According to r²SCAN, tin disulfide (SnS2) (I-42d) has a calculated density of 3.497 g/cc, an average nearest-neighbor distance of 2.411 Å, an a of 5.924 Å, a c of 9.895 Å and an average distance between S and its 2 nearest neighbours of 2.411 Å. As measured, SnS2 (P-3m1) has a density of 4.49 g/cm³.

According to GGA-PBEsol, Co8Si3Ge (Pm-3m) has a calculated density of 7.232 g/cc, an average nearest-neighbor distance of 2.262 Å, an a of 5.245 Å, an average distance between Si and its 8 nearest neighbours of 2.258 Å and an average distance between Ge and its 8 nearest neighbours of 2.311 Å.

At the r²SCAN level, Ag2LiAsTe4 (I-4) shows a calculated density of 5.409 g/cc, an average nearest-neighbor distance of 2.669 Å, an a of 6.352 Å, a c of 12.29 Å and an average distance between Te and its 4 nearest neighbours of 2.723 Å.

At the r²SCAN level, Be2Zn3S4Se (I-4m2) shows a calculated density of 3.884 g/cc, an average nearest-neighbor distance of 2.247 Å, an a of 3.692 Å, a c of 26.43 Å and an average nearest-neighbor distance at the 4-coordinate Be site of 2.205 Å.

At the r²SCAN level, V6CN2 (P312) shows a calculated density of 6.097 g/cc, an average nearest-neighbor distance of 1.986 Å, an a of 4.917 Å, a c of 4.496 Å and an average nearest-neighbor distance at the 3-coordinate V site of 1.993 Å.

At the r²SCAN level, A15 tungsten (-0.5% axial strain in the [110] direction) shows a calculated density of 18.96 g/cc, an average nearest-neighbor distance of 2.597 Å, a minimum first-shell coordination distance d_min of W of 2.524 Å, a maximum first-shell bond length around tungsten of 3.099 Å and a ⟨ε⊥⟩ of 0.164 %. When unstrained W (β (A15), Pm-3n) is measured, the density is 19 g/cm³.

According to r²SCAN, Mg2CoCu3 (R-3m) has a calculated density of 6.048 g/cc, an average nearest-neighbor distance of 2.565 Å, an a of 4.843 Å, a c of 12.09 Å and an average distance between Cu and its 6 nearest neighbours of 2.432 Å.

According to r²SCAN, SrTiO3 (R-3) has a calculated density of 4.608 g/cc, an average nearest-neighbor distance of 1.999 Å, an a of 5.378 Å, a c of 15.84 Å and an average nearest-neighbor distance at the 6-coordinate Sr site of 2.511 Å. In experiments on SrTiO3 (isometric, Pm-3m), the density is 5.13 g/cm³ (single crystal).

At the r2SCAN+D3(BJ) level, MgTaVO2F8 (Cm) shows a calculated density of 3.833 g/cc, an average nearest-neighbor distance of 1.816 Å, an a of 8.735 Å, a lattice parameter b of 6.534 Å, a ∠(a, c) of the conventional cell of 117.7 degrees and a d_avg (Ta site to first-shell neighbours) of 1.710 Å.

At the r2SCAN+D3(BJ) level, InGa5Se6 (Cm) shows a calculated density of 5.086 g/cc, an average nearest-neighbor distance of 2.457 Å, an a of 16.72 Å, a lattice parameter b of 3.796 Å, a c of 9.887 Å and a ∠(a, c) of the conventional cell of 102.8 degrees.

According to r²SCAN, PbCdSnSe3 (P3m1) has a calculated density of 7.044 g/cc, an average nearest-neighbor distance of 2.948 Å, an a of 4.224 Å, a c of 10.30 Å and an average nearest-neighbor distance at the 6-coordinate Se site of 2.985 Å.

At the GGA-PBEsol level, KErPo2 (P63/mmc) shows a calculated density of 7.002 g/cc, an average nearest-neighbor distance of 3.250 Å, an a of 4.544 Å, a c of 16.56 Å and an average nearest-neighbor distance at the 6-coordinate Er site of 3.147 Å.